{"formula": "HfO2", "sg": "Pca21", "case": "Si on Hf's site next to a vacancy of O, charge +1, spin 1/2, on the O site with 4 Hf at a mean 2.18 Å, about C1 symmetry, nucleus: O with 3 Hf at 2.04 to 2.14 Å, 5.08 Å from the atom with the most spin", "xc": "r2SCAN on HSE06 geometries", "remark": "the electron may be partly the host's own", "¹⁷O quadrupolar coupling constant CQ [MHz]": 1.91, "Voronoi spin population of the atom [electrons]": 0.013}
{"formula": "α-Al2O3", "sg": "R-3c", "case": "Ga on Al's site next to a vacancy of Al, charge 0, spin 3/2, about C1 symmetry, nucleus: O with 2 Al at 1.87 to 1.93 Å and 1 Ga at 2.03 Å, with the most spin", "xc": "r2SCAN on HSE06 geometries", "remark": "a state with opposed spins is lower; the ground state is unsure", "¹⁷O quadrupolar coupling constant CQ [MHz]": -11.4, "Voronoi spin population of the atom [electrons]": 0.699}